DFT results

Task: estimate the r²SCAN+rVV10 result for the Ir cluster of 4 atoms on the hydroxylated α-Al<sub>2</sub>O<sub>3</sub>(0001) surface, with 15.3 bridging OH per nm² (lowest heaped or upright form).
Answer: min. d(Ir–Ir), intracluster 2.31 Å, closest contact with a surface O atom 2.17 Å, cluster net charge from Bader analysis -0.16 e, net spin magnetization of the cluster by Hirshfeld partitioning 5.8 Bohr magnetons and cluster–support adhesion energy, E<sub>adh</sub> (gas-phase cluster fixed in the adsorbed geometry as reference, positive for binding) 2.74 eV

Task: estimate the r²SCAN+rVV10 result for a 3-atom Ir cluster on Cu(100) (lowest flat-lying form).
Answer: min. d(Ir–Ir), intracluster 2.41 Å, closest contact with a surface Cu atom 2.45 Å, cluster net charge from Bader analysis -1.06 e, net spin magnetization of the cluster by Hirshfeld partitioning 2.1 Bohr magnetons and cluster–support adhesion energy, E<sub>adh</sub> (gas-phase cluster fixed in the adsorbed geometry as reference, positive for binding) 10.70 eV

Task: estimate the r²SCAN+rVV10 result for a 3-atom Ir cluster on the bare m-HfO<sub>2</sub>(-111) surface (lowest flat-lying form).
Answer: min. d(Ir–Ir), intracluster 2.48 Å, closest contact with a surface O atom 2.04 Å, cluster net charge from Bader analysis -0.08 e, net spin magnetization of the cluster by Hirshfeld partitioning 1.0 Bohr magnetons and cluster–support adhesion energy, E<sub>adh</sub> (gas-phase cluster fixed in the adsorbed geometry as reference, positive for binding) 5.84 eV

Q: What does r²SCAN+rVV10 give for Ir_3 supported on non-terminated Si(100) with a p(2×2) buckled-dimer structure (lowest form found, including any reaction with the surface) (remark: an atom lies within the surface; it reacts with the surface, and a lower structure may well be missing)?
A: The min. d(Ir–Ir), intracluster is 2.86 Å, the closest contact with a surface Si atom is 2.22 Å, the net spin magnetization of the cluster by Hirshfeld partitioning is 0.0 Bohr magnetons and the cluster–support adhesion energy, E<sub>adh</sub> (gas-phase cluster fixed in the adsorbed geometry as reference, positive for binding) is 18.42 eV.

Q: What does r²SCAN+rVV10 give for Ir_3/α-cristobalite SiO<sub>2</sub>(101), Cl coverage 4.9 per nm² (lowest heaped or upright form)?
A: The min. d(Ir–Ir), intracluster is 2.35 Å, the closest contact with a surface Cl atom is 2.40 Å, the cluster net charge from Bader analysis is -0.06 e, the net spin magnetization of the cluster by Hirshfeld partitioning is 2.9 Bohr magnetons and the cluster–support adhesion energy, E<sub>adh</sub> (gas-phase cluster fixed in the adsorbed geometry as reference, positive for binding) is 1.80 eV.

Task: estimate the r²SCAN+rVV10 result for the clean MgO(100) surface with an adsorbed Ir_4 cluster (lowest flat-lying form) (remark: the flat form isn't level).
Answer: min. d(Ir–Ir), intracluster 2.38 Å, closest contact with a surface O atom 2.06 Å, cluster net charge from Bader analysis -0.57 e, net spin magnetization of the cluster by Hirshfeld partitioning 0.0 Bohr magnetons and cluster–support adhesion energy, E<sub>adh</sub> (gas-phase cluster fixed in the adsorbed geometry as reference, positive for binding) 3.98 eV

Q: What does r²SCAN+rVV10 give for Ir_6/h-BN monolayer (lowest flat-lying form) (remark: the flat form isn't level)?
A: The min. d(Ir–Ir), intracluster is 2.39 Å, the closest contact with a surface B atom is 2.31 Å, the cluster net charge from Bader analysis is 0.03 e, the net spin magnetization of the cluster by Hirshfeld partitioning is 6.0 Bohr magnetons and the cluster–support adhesion energy, E<sub>adh</sub> (gas-phase cluster fixed in the adsorbed geometry as reference, positive for binding) is 1.99 eV.